Calculated properties

ruthenium dioxide (RuO2) (P42/mnm, #136), interstitial chlorine atom, energetically most favorable site, Cl from gaseous Cl2 dislodges O and takes its place, 3 Ru and 8 O around Cl, host O moved off regular sites by r²SCAN (remark: not checked against measurements; run without spin, though r2SCAN would give the crystal moments) → solution energy without ZPE correction 5.16 eV, solution energy E_sol including zero-point energy 5.21 eV
Nb2N (P-31m), interstitial Rh by RPBE on r2SCAN geometries (remark: not checked against measurements; a lower, disordered structure isn't counted) → solution energy of Rh relative to bulk Rh 5.14 eV
interstitial Co in amorphous Ge2As3Se5, total charge +1, EF halfway between the band edges, sample mean over cells with the metal at each cell's lowest-energy site by DD-PBE0 on r2SCAN geometries (remark: not checked against measurements; a learned potential made the glass; the guest binds to a flaw of the glass in some cells) → insertion energy relative to an isolated Co atom -3.97 eV
titanium diboride (TiB2) (P6/mmm, #191), interstitial fluorine atom, ground-state configuration, F adjacent to 1 B and 3 Ti, for HF reacting to give dissolved F and free H2 by RPBE on rescaled r2SCAN geometries (remark: not checked against measurements) → solution energy without ZPE correction 6.84 eV, solution energy including r2SCAN zero-point energy 6.83 eV